Formula & Space group & Case & Functional & Remark & Result & expt. \\
\hline
NaAlSnO4 & I-4 & - & LDA & - & heat of formation -2.36 eV per atom & - \\
cubic Hf3N4 & I-43d & -3% uniaxial strain along [110] & PBEsol & doubtful & static dielectric constant κ 35.0 & Hf3N4 (amorphous): static permittivity 30 (film, grown by atomic layer deposition) \\
Sr4Zr3PbO12 & Im-3m & on the lattice of Ba4Zr3PbO12 & WC & - & theoretical smallest direct gap 2.406 eV & - \\
BaMgZnAl & F-43m & at 1.5 GPa & r2SCAN & - & volume per atom 25.1 Å³ per atom & - \\